DFT results

With PBEsol, we obtain for the (110) tetragonal CuRu₄Zr₅ surface (space group P4/mmm, tetragonal) (4.6 Å thick film) a surface formation energy of 2.0 J/m².
Calculations on a (100) thin film of Sn₂ZnPdSr (≈9-Å-thick layer with the outermost Pd substituted by Pt, indices in the ordered crystal's lattice basis) with HSE06 (remark: doubtful) yield a mean density of states in a window of roughly ±0.2 eV centred on E_F of 0.432 states/eV per atom.
With HSE06, we obtain for the (112̄0) trigonal ordered ZrSb₀.₅As₀.₂₅P₀.₂₅ surface (space group P3̄m1, trigonal) (3.8 Å thick film) a theoretical E_g of 0.0 eV.
With PBEsol, we obtain for the (100) tetragonal Ni₂HfB₂ surface (space group I4/mmm, tetragonal) (10.2 Å thick film) a mean density of states in a window of roughly ±0.2 eV centred on E_F of 0.759 states/eV per atom.
Calculations on orthorhombic Sn₂CaO₃ (space group Pnma, orthorhombic) with HSE06+D3(BJ) yield a theoretical largest spacing between adjacent energy levels near the Fermi level of 1.971 eV and a theoretical electronic gap between occupied and empty levels of 1.971 eV.
With r²SCAN, we obtain for a neutral vacant Sr site in cubic Sc₂SrO₄ (space group Fd3̄m, cubic) (56-atom supercell) a net magnetic moment of the simulation cell (spin only) of 2 μ_B and a highest spin moment of any atom of 0.413 μ_B.
With r²SCAN, we obtain for the (100) tetragonal Ga₂PdRhLa surface (space group P4/nmm, tetragonal) (8.7 Å thick film) a mean density of states in a window of roughly ±0.2 eV centred on E_F of 0.708 states/eV per atom.
Calculations on a Co-on-Ni substitution in hexagonal NiMg₅ (space group P6̄2m, hexagonal) (1/6 substitution) with r²SCAN (remark: doubtful) yield a net magnetic moment of the simulation cell (spin only) of 1.852 μ_B.
With PBEsol, we obtain for a neutral vacant Sb site (site 3 of 3) in a sheet of Sb₆STe₈ (30-atom supercell) a work function of 5.2 eV.
With HSE06, we obtain for the (010) monoclinic BaI₂O₆ surface (space group C2/c, monoclinic) (7.9 Å thick film) a theoretical direct gap E_g,dir of 5.038 eV.
Calculations on rhombohedral Ta₂Be₁₇ (space group R3̄m, rhombohedral) with rev-vdW-DF2 yield a mean density of states in a window of roughly ±0.4 eV centred on E_F of 0.176 states/eV per atom.
Calculations on a Ru-on-Fe substitution in D019 GaFe₃ (1/18 substitution) with PBEsol yield a mean density of states in a window of roughly ±0.4 eV centred on E_F of 0.818 states/eV per atom, a spin polarization around the Fermi energy of -3.25 %, a net magnetic moment of the simulation cell (spin only) of 36.69 μ_B and a highest spin moment of any atom of 2.242 μ_B.
With r2SCAN+D3(BJ), we obtain for a neutral vacant Ti site in tetragonal Nb₄TiC₄ (space group I4/m, tetragonal) (36 atoms per supercell, pure elements as reference) an E_f of 4.1 eV.
Calculations on tetragonal UOSe (space group P4/nmm, tetragonal) with MS-B86bl yield a highest spin moment of any atom of 2.043 μ_B. In the lab, it shows an ordered moment of 2.21 μB (for U, neutron diffraction).
Calculations on the (100) tetragonal Sn₂AuPtSr surface (space group P4/nmm, tetragonal) (7.0 Å thick film) with HSE06 (remark: doubtful: it includes the strain energy of another functional's geometry) yield a surface formation energy of 0.8 J/m².
Calculations on a neutral Ti vacancy in Zr3Ti3Ge2P (space group P-62m) (27-atom cell, from the pure elements) with PBEsol yield an E_f of 3.1 eV.
With HSE06, we obtain for the (110) tetragonal AlCu₃Co surface (space group I4mm, tetragonal) (3.8 Å thick film) (remark: doubtful: it includes the strain energy of another functional's geometry) a surface formation energy of 1.4 J/m².
With PET-OMat-S (machine-learned potential), we obtain for monoclinic ordered Sn₀.₂₅Ge₀.₇₅Se₀.₅Te₀.₅ (space group Cm, monoclinic) an average volume per atom of 27 Å³/atom.
With HSE06, we obtain for monoclinic WYN₃ (space group C2/m, monoclinic) a theoretical direct gap E_g,dir of 1.490 eV.
Calculations on a (001) film of RhNbO4 (about 13 Å thick (on the ordered crystal's own axes)) with PBEsol yield an ionization energy of 5.8 eV.
Calculations on the (010) surface of CsK2Cl3 (space group Immm) (9.8 Å film) with vdW-DF-C09 yield an electron affinity χ of 0.6 eV.
With PET-OMAD-S (machine-learned potential), we obtain for Al substituting for Hg (site 2 of 2) in Hg2SiS4 (space group I-4) (1 in 10) a substitutional energy of -1.9 eV.
With HSE06, we obtain for a Hg-on-Cd substitution (next to 4 Te) in trigonal Cd₂PbSTe₂ (space group P3m1, trigonal) (1/8 substitution) an a of 4.674 Å, a lattice constant c of 11.31 Å, an average of the 4 shortest interatomic distances from the doping site of 2.858 Å and a relative change in volume per atom of 0.038 %.
Calculations on a neutral vacant Mn site (site 2 of 2) in tetragonal MnNa₂SiSe₄ (space group P4̄, tetragonal) (32-atom supercell) with r²SCAN yield a mean radial displacement of the defect's first coordination shell (positive outward) of -0.217 Å and a maximum host-atom displacement of 0.980 Å.
With M08-SO, we obtain for a Fe-on-Mg substitution in wurtz-stannite Cu₂MgSiSe₄ (1/8 substitution) (remark: doubtful: the step to a band edge, which was taken from another method's bands, may not hold here) a theoretical largest spacing between adjacent energy levels near the Fermi level of 4.245 eV and a theoretical electronic gap between occupied and empty levels of 4.245 eV.
With PBEsol, we obtain for orthorhombic TaNa₂CsSe₂S₂ (space group Fmm2, orthorhombic) a low-frequency dielectric constant of 8.
With PBEsol, we obtain for hexagonal Pd₆LaSi₄ (space group P6̄m2, hexagonal) a mean density of states in a window of roughly ±0.4 eV centred on E_F of 0.441 states/eV per atom.
With TASK, we obtain for a Se-on-Te substitution in tetragonal MnTe (space group I4̄m2, tetragonal) (1/16 substitution) a net magnetic moment of the simulation cell (spin only) of 0.000 μ_B and a highest spin moment of any atom of 4.457 μ_B.
With r2SCAN+SOC, we obtain for the (010) orthorhombic AlRhHf surface (space group Pnma, orthorhombic) (8.5 Å thick film) a mean density of states in a window of roughly ±0.2 eV centred on E_F of 0.527 states/eV per atom.
With r²SCAN, we obtain for orthorhombic Au₂Nb (space group Cmmm, orthorhombic) a B_0 of 197 GPa.
Calculations on Te substituting for S (next to 2 Cd and 2 Zn) in Cd3Zn3S2Se4 (space group Pm) (1 in 4) with MN12-SX yield a theoretical largest spacing between adjacent energy levels near the Fermi level of 1.553 eV and a theoretical electronic gap between occupied and empty levels of 1.553 eV.
Calculations on hexagonal MgCN₂ (space group P6₃/mmc, hexagonal) with HSE06 yield a theoretical largest spacing between adjacent energy levels near the Fermi level of 5.038 eV and a theoretical electronic gap between occupied and empty levels of 5.038 eV.